First-principles data

Calculations on an F atom (bonded to C; one of 6 alike) of intact adsorbed hexafluorobutadiene on Ru(0001) with one hcp-bound O atom per four top-layer Ru atoms (2×2 periodicity) (θ = 0.99 nm⁻²) with RPBE ΔSCF on r2SCAN+rVV10 geometries (remark: its lab check passed, but had no case like this; at best metastable, as a reacted form is lower; a bond of the surface opens) yield a F 1s binding energy (referenced to the Fermi level, calibrated to one measured line) of 685.32 eV.

With r2SCAN ΔSCF on HSE06 geometries, we obtain for an added F atom (bonded to 1 Zn at 1.92 Å and 1 In at 2.16 Å with an angle of 143°; 1.4 Å into the amorphous InGaZnO4 from the interface) at an O vacancy with added 2 F (charge 0; 1.3 Å into the amorphous InGaZnO4 from the interface) in a stack of amorphous SiO2 on amorphous InGaZnO4 (remark: atoms' shifts narrowly missed their lab check; one small model of the interface) a F 1s core-level binding energy referenced to the a-InGaZnO₄ VBM (calibrated against one experimental line) of 682.92 eV.

Calculations on an F atom (bonded to Mo, and to Co of the surface; one of 3 alike) of intact adsorbed MoF6 on Co(0001) (clean surface) (θ = 1.19 nm⁻²) with PBEsol ΔSCF on r2SCAN+rVV10 geometries (remark: its lab check passed, but had no case like this; at best metastable, as a reacted form is lower) yield a F 1s binding energy (referenced to the Fermi level, calibrated to one measured line) of 684.19 eV.

With PBEsol ΔSCF on r2SCAN+rVV10 geometries, we obtain for an F atom (bonded to Si of the surface) of reacted F2 (split into F (on N) and F (on Si)) on β-Si3N4(0001) with 6.0 F and 6.0 NH per nm² (coverage 0.67 per nm²) (remark: its lab check passed, but had no case like this; other products may be lower) a BE(F 1s) relative to E_vac of the surface prior to adsorption (single-line experimental calibration) of 691.36 eV.